Computed values

Crystal; Space group; Functional; Result; measured
Sr3Cu2Zn2Sb4; P-3m1; r2SCAN meta-GGA; "density 5.72 g/cm³; energy above competing phases -2 meV/atom; cohesive energy 3.12 eV/atom; states at Fermi level 0.02 per eV per atom"; -
CsAgF4; I-4m2; r2SCAN meta-GGA; "density 3.20 g/cm³; energy above competing phases 87 meV/atom; cohesive energy 3.02 eV/atom"; -
KAgI2; I4/mcm; r2SCAN+rVV10; "change of the mean refractive index with pressure 40.00 10⁻³ per GPa; largest stress-optic coefficient 15.57 per TPa; largest acousto-optic figure of merit for longitudinal sound 41.6 10⁻¹⁵ s³/kg; largest Brillouin figure n⁷p²/ρv 530.4 10⁻⁹ m² s/kg"; -
Hf2NbHS6; R3m; r2SCAN+D4; electron effective mass 0.59 m_e; -
Cs2PoO3; P63; r2SCAN meta-GGA; formation energy -1.40 eV/atom; -
CsCl-type YIn; -; r2SCAN meta-GGA; magnetic moment 0.00 μB/atom; -
Ga2O3; Cc; r2SCAN, of the electrons alone, at long wavelengths; "refractive index 1.968; birefringence 0.031"; Ga2O3 (C2/m): refractive index 1.92 (at 589 nm)
KClF2; P4/mmm; HSE06 hybrid DFT; calculated band gap 4.44 eV; -